We ran ωB97M-V/C-PCM//B3LYP-D4 on Si–O bond cleavage in Si(OSiH3)3-OH (a cluster model of SiO2) by aqueous F⁻ in the presence of NH4⁺ (3 further explicit waters, etchant at 1 mol/L, its parts already together, associative path) (remark: this method missed its lab check) and found that its Δ‡G at 25 °C (greatest increase from the reactants or any preceding local minimum) is 54.5 kJ/mol and its per-bond log10 TST rate (rate in s⁻¹) for 1 M preassociated etchant at T = 25 °C is 3.2.